Computed values

r2SCAN run on Heusler Co2MnGa (Fm-3m), +3.6% biaxial strain in the (001) plane, other dimensions held finished: D(E) averaged from about 0.2 eV below to about 0.2 eV above EF = 0.852 states/eV per atom, mean magnitude of the group velocity on the Fermi surface = 2.250 10⁵ m/s, near-EF spin polarization = -11.94 %, maximum atom-resolved spin moment = 3.010 μ_B [expt.: unstrained Co2MnGa (L21, Fm-3m): ordered moment 3 μB (for Mn)]
r2SCAN run on V2Ru (P-3m1) finished: D(E) averaged from about 0.2 eV below to about 0.2 eV above EF = 0.522 states/eV per atom, VRH shear modulus G = 115.6 GPa, Hill-averaged Young's modulus = 301.0 GPa, elastic modulus C11 = 398.5 GPa, elastic modulus C12 = 171.1 GPa, elastic modulus C13 = 191.5 GPa
PBEsol run on VZnCd2Pb3 (C2/m), on the lattice of VZnCd2Ga3 finished: D(E) averaged from about 0.2 eV below to about 0.2 eV above EF = 0.685 states/eV per atom, near-EF spin polarization = 27.15 %, maximum atom-resolved spin moment = 1.018 μ_B
PBEsol run on tetragonal Co5Pt2PdNi2 (P4/mmm, tetragonal) finished: D(E) averaged from about 0.2 eV below to about 0.2 eV above EF = 1.349 states/eV per atom, near-EF spin polarization = -73.16 %, maximum atom-resolved spin moment = 1.775 μ_B
PBEsol run on Ru2Co5Ni3 (P3m1) finished: D(E) averaged from about 0.2 eV below to about 0.2 eV above EF = 1.150 states/eV per atom, near-EF spin polarization = -36.23 %, maximum atom-resolved spin moment = 1.716 μ_B
PBEsol run on hexagonal Hf2CAs (P6_3/mmc, hexagonal), +2% (0001) biaxial strain, out-of-plane dimension fixed finished: D(E) averaged from about 0.2 eV below to about 0.2 eV above EF = 0.525 states/eV per atom, strain energy = 13.53 meV atom⁻¹, half-trace of the in-plane stress tensor (compression negative) = 7.123 GPa
r2SCAN run on V3PtN (Pm-3m) finished: D(E) averaged from about 0.2 eV below to about 0.2 eV above EF = 0.898 states/eV per atom, VRH shear modulus G = 121.9 GPa, Hill-averaged Young's modulus = 317.6 GPa, elastic modulus C11 = 448.2 GPa, elastic modulus C12 = 177.9 GPa, elastic modulus C44 = 113.8 GPa
v2-sregTM run on tetragonal Ta2Cr (I4/mmm, tetragonal) finished: D(E) averaged from about 0.2 eV below to about 0.2 eV above EF = 1.161 states/eV per atom, mean magnitude of the group velocity on the Fermi surface = 3.689 10⁵ m/s
WC run on Cd3In (Pm-3m), +1.6% biaxial strain in the (001) plane finished: D(E) averaged from about 0.2 eV below to about 0.2 eV above EF = 0.367 states/eV per atom, mean magnitude of the group velocity on the Fermi surface = 13.42 10⁵ m/s, half-trace of the in-plane stress tensor (compression negative) = 1.455 GPa
r2SCAN run on HfCu2Zn (P4/mmm) finished: D(E) averaged from about 0.2 eV below to about 0.2 eV above EF = 0.634 states/eV per atom, mean magnitude of the group velocity on the Fermi surface = 5.114 10⁵ m/s, elastic modulus C11 = 128.5 GPa, elastic modulus C12 = 140.2 GPa, elastic modulus C13 = 121.5 GPa, elastic modulus C33 = 172.7 GPa
HSE06 run on PtAgCuAl5 (P3m1) finished: D(E) averaged from about 0.2 eV below to about 0.2 eV above EF = 0.197 states/eV per atom
HSE06 run on cubic TaZn7 (Fm-3m, cubic), uniaxially strained by +3% along [111] finished: D(E) averaged from about 0.2 eV below to about 0.2 eV above EF = 0.180 states/eV per atom
LDA run on tetragonal Sc4RuCo (P4/mmm, tetragonal) finished: D(E) averaged from about 0.2 eV below to about 0.2 eV above EF = 0.818 states/eV per atom, near-EF spin polarization = -5.10 %, maximum atom-resolved spin moment = 0.327 μ_B, magnetocrystalline anisotropy energy E_MCA (positive favors an easy axis) = 0.000 meV atom⁻¹, E_MCA/V (easy axis positive) = 0.000 MJ/m³, element-resolved orbital moment for the most magnetic element = 0.019 μ_B
PBEsol run on tetragonal Ag3In4Sn (P4mm, tetragonal) (remark: doubtful) finished: D(E) averaged from about 0.2 eV below to about 0.2 eV above EF = 0.340 states/eV per atom
HSE06 run on cubic Pd3In (Pm-3m, cubic), uniaxially strained by +1.6% along [111] finished: D(E) averaged from about 0.2 eV below to about 0.2 eV above EF = 0.419 states/eV per atom, mean magnitude of the group velocity on the Fermi surface = 6.466 10⁵ m/s
rev-vdW-DF2+SOC run on trigonal TiMnTe4 (P-3m1, trigonal), under biaxial strain of -1.5% in the (0001) plane finished: D(E) averaged from about 0.2 eV below to about 0.2 eV above EF = 0.591 states/eV per atom, maximum atom-resolved spin moment = 2.695 μ_B, maximum magnitude of the site-projected orbital moment = 0.069 μ_B
SOGGA11 run on Pd3Si4 (C2/m), +3% biaxial strain in the (100) plane, other dimensions held finished: D(E) averaged from about 0.2 eV below to about 0.2 eV above EF = 0.370 states/eV per atom
PBEsol run on orthorhombic Fe5CoNi4 (Cmmm, orthorhombic) finished: D(E) averaged from about 0.2 eV below to about 0.2 eV above EF = 0.779 states/eV per atom, maximum atom-resolved spin moment = 2.606 μ_B
LDA run on CaPt2ZnGe (P4/nmm) finished: D(E) averaged from about 0.2 eV below to about 0.2 eV above EF = 0.490 states/eV per atom
PBEsol run on cubic MoMnFeZn (F-43m, cubic), under biaxial strain of -4.5% in the (001) plane finished: D(E) averaged from about 0.2 eV below to about 0.2 eV above EF = 1.043 states/eV per atom, mean magnitude of the group velocity on the Fermi surface = 2.236 10⁵ m/s, near-EF spin polarization = -52.73 %, maximum atom-resolved spin moment = 1.419 μ_B, magnetocrystalline anisotropy energy E_MCA (positive favors an easy axis) = 0.140 meV atom⁻¹, E_MCA/V (easy axis positive) = 1.817 MJ/m³
LDA run on tetragonal HfFeAl5 (P4/mmm, tetragonal), under biaxial strain of -3.6% in the (110) plane (remark: doubtful: the average over energy may be far from the value at the Fermi level itself, and can even change the other way) finished: D(E) averaged from about 0.2 eV below to about 0.2 eV above EF = 0.372 states/eV per atom
r2SCAN run on rhombohedral Pt4Cu3 (R3, rhombohedral), uniaxially strained by -1% along [1-100] finished: D(E) averaged from about 0.2 eV below to about 0.2 eV above EF = 0.752 states/eV per atom, strain energy = 0.854 meV atom⁻¹, tension-positive uniaxial stress = -1.917 GPa
PBEsol run on tetragonal VZrCN (P4mm, tetragonal) finished: D(E) averaged from about 0.2 eV below to about 0.2 eV above EF = 0.519 states/eV per atom
HSE06 run on TiIr (P4/mmm), +1.6% uniaxial strain along [110], other dimensions held finished: D(E) averaged from about 0.2 eV below to about 0.2 eV above EF = 0.591 states/eV per atom, mean magnitude of the group velocity on the Fermi surface = 5.633 10⁵ m/s, strain energy = 4.012 meV atom⁻¹, tension-positive uniaxial stress = 5.332 GPa
r2SCAN+SOC run on orthorhombic Ta4Mo3Ir (Pmmm, orthorhombic), under biaxial strain of +1.6% in the (001) plane finished: D(E) averaged from about 0.2 eV below to about 0.2 eV above EF = 0.542 states/eV per atom, strain energy = 9.547 meV atom⁻¹, half-trace of the in-plane stress tensor (compression negative) = 5.648 GPa
rVV10 run on ZrSe2 (R3m) finished: D(E) averaged from about 0.2 eV below to about 0.2 eV above EF = 0.598 states/eV per atom, mean magnitude of the group velocity on the Fermi surface = 1.424 10⁵ m/s
r2SCAN run on CaRu2S5O (Cm), -2% uniaxial strain along [100] finished: D(E) averaged from about 0.2 eV below to about 0.2 eV above EF = 0.377 states/eV per atom, strain energy = 2.506 meV atom⁻¹, tension-positive uniaxial stress = -2.325 GPa
PBEsol run on cubic CsKUBr6 (F-43m, cubic), +1.5% (111) biaxial strain, out-of-plane dimension fixed (remark: doubtful) finished: D(E) averaged from about 0.2 eV below to about 0.2 eV above EF = 1.111 states/eV per atom, near-EF spin polarization = 100 %
WC run on Ag3Cu3Ga2 (Pmmm), on the lattice of Pd3Cu3Ga2 finished: D(E) averaged from about 0.2 eV below to about 0.2 eV above EF = 0.274 states/eV per atom
LDA run on cubic Ag3Hg (Pm-3m, cubic) finished: D(E) averaged from about 0.2 eV below to about 0.2 eV above EF = 0.256 states/eV per atom, mean magnitude of the group velocity on the Fermi surface = 12.54 10⁵ m/s
PBEsol run on cubic UNi4In (F-43m, cubic) finished: D(E) averaged from about 0.2 eV below to about 0.2 eV above EF = 1.450 states/eV per atom, maximum atom-resolved spin moment = 0.026 μ_B, near-EF spin polarization = 25.19 %
BEEF-vdW run on Sc3Ag2Hg (P4/mmm) finished: D(E) averaged from about 0.2 eV below to about 0.2 eV above EF = 0.987 states/eV per atom